Simulation summary

[WC] rhombohedral CdSiF6 [R-3, No. 148]: calculated band gap = 5.04 eV